- Pt3Sn4 [C2/m, #12], (001) facet, 5.4 Å film: PBEsol WF 4.54 eV